Calculated properties

monoclinic HfO₂ (space group P2₁/c), Mg_Hf–S_O pair, charge +1, spin 1/2, on the O site with 3 Hf at a mean 2.08 Å, about C1 symmetry, nucleus: O with 3 Hf at 2.10 to 2.18 Å and 1 Mg at 2.13 Å, 2.92 Å from the atom with the most spin | DFT-HSE06 (remark: this charge is never the stable one; the sign means little, as η is near 1) | oxygen-17 quadrupole coupling constant (QCC): 1.23 MHz | asymmetry of the EFG tensor: 0.95
WCl₅ on the unpassivated (111) face of bixbyite-phase In₂O₃, coverage 0.56 per nm², reacted: split into WCl4 (on In and O) and Cl (on In), 1 W-Cl bond opened | RPBE-D3//r2SCAN+rVV10 (remark: not checked against measurements; other products may be lower) | reactive chemisorption energy, gas-phase reference (negative = exothermic): -2.92 eV
reaction Ni(iPr-amd)2* → Ni(CH3CH(CH3)NC(CH2)NCH(CH3)CH3)(iPr-amd)* + H* on Ni/Si-terminated NiSi(111) precovered with 3.9 CH3 per nm², 1.54 nm² cell, iPr-amd: N,N'-diisopropylacetamidinate | harmonic transition-state theory on RPBE//rev-vdW-DF2 (remark: the surface itself rearranges; the layer rearranges into a higher form than its reference, and a lower one may exist; may be too fast, as any rise to the separated fragments isn't counted) | log10 of the reactive uptake coefficient at 300 °C, excluding site blocking by the layer: -55.3
Ir(CH₂CHCH₂)* → Ir(CH₂CHCH)* + H* on Ir(100) | rev-vdW-DF2 | d(C–H) at the transition state for the bond being cleaved: 1.53 Å | absolute value of the transition-state imaginary frequency, frozen slab: 779 cm-1 | total net Bader charge of the adsorbed species in the TS geometry: -0.08 e | change in forward activation energy on including zero-point energy: -0.11 eV
Ga1 N1, Fe_Ga–Nᵢ pair, total magnetization (μB): 4 for q = 0, 3 for q = -1 | HISS (remark: such barriers missed their lab check, and real ones can be far lower) | classical activation energy for electron capture at charge 0, from the CC diagram: 0.33 eV | Marcus barrier for conduction-band electron capture by the 0 charge state: 0.30 eV | ΔE_b for h⁺ capture (Marcus), initial charge state -1: 2.39 eV
single-silanol-terminated (101) surface of α-cristobalite SiO₂ with a hydroxyl density of 4.9 nm⁻², etch step (*NH)Si(CH3)3 + HCl(g) → *NH2 + SiCl(CH3)3(g) (HCl breaking the last Si-N back bond), supercell cross-section 1.63 nm² | HSE06-D3(BJ)//r2SCAN+rVV10 (remark: the saddle covers only a later part of the step) | calculated thin-slab band gap including surface states at the transition state: 6.06 eV
Cl/Si(100) at a coverage of 13.5 nm⁻² (substrate initially bare with p(2×2) buckled dimers), recoil ejection of SiCl3 from the surface, 1.18 nm² cell, 0 K, initial velocity along the outward normal given to the whole SiCl₃ unit, which is anchored by 1 Si-Si bond and whose Si sits 1.88 Å below the top atom | RPBE on r2SCAN geometries (remark: the same calculation in r2SCAN missed its lab check on differences between elements' cohesive energies) | frozen-geometry removal energy E_rem of neutral SiCl₃: 2.05 eV
reconstructed NH₂- and NH-terminated amorphous Si₃N₄ surface with 6.9 HF/nm² added, recoil ejection of SiF2(NH2)(NH3) from the surface, kick along the outward normal to the group fragment of 1 Si, 2 F, 2 N and 5 H as a whole, which has 1 Si-N bond to the surface and whose Si lies 1.24 Å below the highest atom, 1.16 nm² cell at 0 K | DFT-r2SCAN (remark: a learned potential made the glass) | pre-recoil average Bader net charge of the nitrogen atoms bonded to it: -1.99 e
gas-phase abstraction Sc(Me-amd)Cp2 + H → Sc(CH3NC(CH2)NCH3)Cp2 + H2, Me-amd: N,N'-dimethylacetamidinate | PBE0-D3(BJ)//ωB97X-D3(BJ) (remark: the same calculation in ωB97M-V missed its lab check on transition metals' reaction enthalpies) | heat of reaction ΔH at 298 K: -27.3 kJ mol⁻¹
CoSi (space group P213), Br trapped at a vacancy of Si, Br next to 7 Co and 6 Si | PBEsol on rescaled r2SCAN geometries (remark: not checked against measurements; the small cell strains the interstitial, raising its energy) | E_b of interstitial Br to the vacancy (no ZPE, E_b > 0 for attraction): 8.39 eV | energy released when the vacancy captures an interstitial Br atom (positive if exothermic, with r²SCAN zero-point correction): 8.39 eV
ZrSiO4 (space group I41/amd), P on Si's site next to Y on Zr's site, charge +1, spin 1/2, about Cs symmetry, nucleus: Zr with 8 O at 2.06 to 2.28 Å, 2.28 Å from the atom with the most spin | DFT-HSE06 | ⁹¹Zr quadrupole coupling constant C_Q: -24.7 MHz | asymmetry of the EFG tensor: 0.14 | integrated spin magnetization in the atom's Voronoi volume: -0.010 electrons | integrated s spin density inside the atomic PAW sphere: -0.001 electrons | integrated p spin density inside the atomic PAW sphere: -0.001 electrons | d-orbital spin population in the atom's PAW sphere: -0.007 electrons
β-Ga₂O₃ (010) surface without adsorbates, surface O atom (bonded to 2 Ga, and to Ti of the adsorbate; 0.1 Å above the adsorbate-free surface's top heavy atom) beside the adsorbed product of the step TiCl4 → TiCl3* + Cl*, θ = 0.73 nm⁻² | r2SCAN ΔSCF on r2SCAN+rVV10 geometries (remark: its lab check passed, but had no case like this; the surface is metastable, as it has a lower form; the product may have lower forms) | O 1s core ionization energy (relative to the vacuum level of the surface with no adsorbate, calibrated using one experimental peak): 537.22 eV | E_B(O 1s) − E_B(substrate O 1s): 0.87 eV | initial-state contribution to the substrate-referenced oxygen 1s binding-energy shift: 1.27 eV | O 1s XPS shift due to final-state effects, measured from the substrate's own peak: -0.40 eV
subsurface H interstitial in Si-terminated RhSi(011) with the MnP structure, lattice axes b < a < c, H coverage 10.1 nm⁻² (8 atoms per cell), most weakly bound adatom in its most stable site up to 2.15 Å deep, other adatoms remaining on the surface | RPBE on rescaled rev-vdW-DF2 geometries (remark: the same calculation in rev-vdW-DF2 missed its lab check on pure metals) | energy referenced to hydrogen adsorbed on the surface: 0.87 eV
GeAsSe (space group Pnna), Te on Se's site | DD-RSH-CAM (remark: this charge state isn't settled) | nearest-neighbor Te-Ge distance (charge state +1): 2.58 Å | Te off-site displacement, q = +1: 0.22 Å | nearest-neighbor Te-Ge distance (charge state 0): 2.55 Å | Te off-site displacement, q = 0: 0.18 Å | nearest-neighbor Te-Ge distance (charge state -2): 2.56 Å | Te off-site displacement, q = -2: 0.18 Å
amorphous In-Zn oxide (In:Zn = 1:2), O atom (neighbours Zn at 1.94 Å (which has 4 O), In at 2.10 Å (5 O), Zn at 2.15 Å (4 O), Zn at 2.18 Å (5 O), Zn at 2.26 Å (5 O)), defect-free, quenched sample 5, 1 eV broadening, energy scale calibrated to ZnO's measured peak | LAK with a full core hole on r2SCAN geometries (remark: not checked against measurements; a learned potential made the glass) | O K-edge σ_abs at peak 1 of 3: 1.03 Mb | σ_peak (O K-edge, 2nd of 3 peaks): 0.76 Mb | O K-edge NEXAFS cross section at the 3rd of 3 maxima: 0.54 Mb
Mg1 Se2 Zn1 (space group P4̄m2), Sn_Se, atomically ordered alloy | r2SCAN+rVV10 with HSE06 band edges (remark: such peaks were too low in GaN) | luminescence peak if a centre of charge +1 captures an electron radiatively: 1.10 eV
aqueous cleavage of the Si-O bond of Si-OH at a corner of the cage Si4O6, whose other corners bear H (a cluster model of SiO2) by water (helped by H3PO4), 3 extra explicit H2O, [etchant] = 1 M, associative pathway | PBE0-D3(BJ)/SMD//B3LYP-D4 (remark: this method missed its lab check; in ωB97M-V/SMD it lies below a neighboring minimum, so is no barrier from that side; a structure keeps a stray imaginary mode) | Gibbs energy ΔG at 25 °C of transition state 2 (2 hydrogen transfers) referenced to infinitely separated reactants: 49.1 kJ mol⁻¹
C2H5 adsorbed on Ru(0001) precovered with 1.3 dmpd per nm², 1.59 nm² cell, dmpd: 2,4-dimethylpentadienyl | r2SCAN+rVV10//rev-vdW-DF2 (remark: the same calculation in rev-vdW-DF2 missed its lab check on clean surfaces; the clean surface's cell may differ in width) | adsorption energy penalty vs. the clean surface (positive = weaker binding): 0.18 eV
the reaction SiHCl3* → SiCl3* + H* on Si-terminated NbSi2(10-12) precovered with 16.3 F per nm², 1.53 nm² cell | r2SCAN+rVV10//rev-vdW-DF2 (remark: the same calculation in rev-vdW-DF2 missed its lab check on clean surfaces' barriers; the layer has a lower arrangement that the search missed; the barrier may be too high, as the path starts above the reactants' lowest state; the surface itself rearranges; the layer rearranges into a higher form than its reference, and a lower one may exist; may include a further rebuilding of the surface) | transition-state energy referenced to the vapour-phase reactant: 3.14 eV
bare (101̄0) face of AlN, band of the rock of NH2 bonded to Al and N (mixed with the twist of NH2 bonded to Al and N; one mode per cell) at the reacting site after the step N2H4(g) → N2H3* + H* (at two bonded surface atoms (bare Al and bare N)), supercell cross-section 1.2 nm² | rev-vdW-DF2 (remark: not checked against measurements; the product may have lower forms) | per-cell infrared absorption intensity for light polarized normal to the surface: 0.1 km/mol
gaseous AlMe2Cl, name: chlorodimethylaluminium (DMAC) | binary-encounter-Bethe (BEB) theory on G0W0 levels//ωB97X-D3(BJ) (remark: this method missed its lab check) | peak total electron-impact ionisation cross-section: 13.0 Å²
protonolysis reaction RuHF₄(g) + H₂(g) → RuH₂F₃(g) + HF(g) | ωB97X-D3(BJ) | length of the reacting Ru–F bond in the first reactant: 1.83 Å | BO_Mayer(Ru–F) of the reacting bond in reactant 1: 0.88 | Hirshfeld charge of Ru in the first reactant: 0.88 e | r_H–H (reacting bond, reactant 2): 0.76 Å | Mayer bond order for the H-H bond of the second reactant that undergoes reaction: 1.00
HCOOH* dissociation into COOH* + H* on the Mo(321) surface at an acac coverage of 1.8 nm⁻², 1.67 nm² cell, acac: acetylacetonate | rev-vdW-DF2 (remark: this method missed its lab check on clean surfaces' barriers; the layer has a lower arrangement that the search missed; any barrier to entering the layer is left out) | transition-state energy referenced to the vapour-phase reactant: -1.53 eV
α-Al₂O₃, C_Al–Zr_Al pair, charge +1, spin 1/2, about C3 symmetry, nucleus: Al with 6 O at 1.77 to 2.21 Å, 3.0 Å from the atom with the most spin, mean of 3 alike | r2SCAN on HSE06 geometries (remark: this charge is never the stable one; the sign means little, as η is near 1) | quadrupole coupling constant C_Q(²⁷Al): -6.95 MHz
monoclinic ZrO₂, Al_Zr–Al_Zr pair, charge -1, spin 1/2, about C1 symmetry, nucleus: Zr with 7 O at 2.09 to 2.25 Å, 3.42 Å from the atom with the most spin | DD-PBE0 on HSE06 geometries (remark: this charge is never the stable one; the isotropic part is numerically unsure by about 3 MHz; the isotropic part lacks core polarization) | isotropic ⁹¹Zr HFCC: 2.61 MHz
Si₀.₅Ge₀.₅(100) with Si–OH and Ge–H on every dimer, alternating sides along the dimer row, C atom (in C8H26N4Sn; bonded to 3 H and N; one of 8 alike) of reacted Sn(NMe2)4 (turned into C8H26N4Sn (with H2 from the slab, on Ge)), θ = 0.82 nm⁻² | r2SCAN ΔSCF on r2SCAN+rVV10 geometries (remark: not checked against measurements; one random arrangement of the alloy; other products may be lower) | C 1s XPS peak shift in binding energy, referenced to the C site bonded to 3 H and N in the gas-phase TDMASn precursor: -0.86 eV | initial-state contribution to the C 1s core-level shift relative to C bonded to 3 H and N in gas-phase Sn(NMe2)4: 0.62 eV | core-hole screening contribution to the carbon 1s shift relative to C bonded to 3 H and N in gaseous Sn(NMe2)4: -1.48 eV
(Sc, V) co-doped monoclinic HfO₂ (P21/c) with 9.38% Sc and 9.38% V on the cation sites, 0 GPa, Hf₂₆Sc₃V₃O₆₄ quasirandom supercell, single configuration | DFT-r2SCAN (remark: not checked against measurements) | average ion-clamped dielectric constant ε_∞: 4.89
Si2 Ti1 (space group Cmcm), substrate-free layer, 4.96 nm thick, parallel to the (010) plane, atomic layers: 36, termination: Si on Ti (both surfaces), as-cut outer layer spacing: 1.99 Å | RPBE on rescaled r2SCAN geometries (remark: not checked against measurements) | per-atom excess energy E_exc vs. bulk (0 K, extra atoms vs. diamond Si): 0.057 eV atom⁻¹ | excess energy normalized by nominal surface area (T = 0 K, extra atoms referred to diamond-phase Si): 1.56 J/m2
C-for-Si substitution in the near-interface region of the SiO₂/4H-SiC(11̄00) stack, 0.3 Å into the amorphous SiO2 from interface 1, at a site bonded to 1 C + 3 O, Fermi level at the VBM of 4H-SiC, against graphite and Si | DFT-r2SCAN (remark: one site in one model; not checked against measurements) | defect formation energy E_f for q = +1: 6.18 eV | defect formation energy E_f for q = 0: 5.38 eV
SiF₃–OSiH₃ + H2O (aqueous Si–O cleavage, SiO₂ cluster model), 1 further explicit water, in pure water, associative path | r2SCAN-D4/SMD//B3LYP-D4 (remark: this method missed its lab check; no saddle was found, so a constrained structure stands in for it) | Gibbs energy of activation Δ‡G for TS1 measured from the isolated reactants (formation of the Si-O bond, 25 °C): 17.9 kJ mol⁻¹
Au-doped Σ17(410)[001] symmetric tilt grain boundary in fcc Cu, one solute per 0.79 nm² of boundary area | DFT-r2SCAN (remark: this method missed its lab check) | solute binding energy at the most stable site relative to a substitutional site in bulk Cu, negative if bound: -0.75 eV
anatase TiO2 (space group I41/amd), Mn on Ti's site, charge -2, spin 5/2, about D2d symmetry, nucleus: O with 2 Ti at 1.86 to 1.87 Å and 1 Mn at 2.19 Å, 2.19 Å from the atom with the most spin, mean of 2 alike | DFT-HSE06 (remark: the sign means little, as η is near 1) | oxygen-17 quadrupole coupling constant (QCC): 1.17 MHz | asymmetry of the EFG tensor: 0.95